Calculated properties

hexafluoroacetylacetone (enol) adsorbed on bare rutile SnO2(110), adsorbed as the whole molecule, 0.78 per square nanometre
functional: r2SCAN+rVV10
remark: at best metastable, as a reacted form is lower in r2SCAN+rVV10
largest change in d(C–O) from the free to the adsorbed molecule: 0.083 Å

dicobalt hexacarbonyl tert-butylacetylene adsorbed on Ru(0001), with a quarter layer of O in hcp hollows (2×2), adsorbed as the whole molecule, 0.57 per square nanometre
functional: r2SCAN+rVV10
remark: partly dissociated, with a bond stretched by over 18%; at best metastable, as a reacted form is lower in r2SCAN+rVV10; a bond of the surface opens
largest change in d(C–O) from the free to the adsorbed molecule: 0.159 Å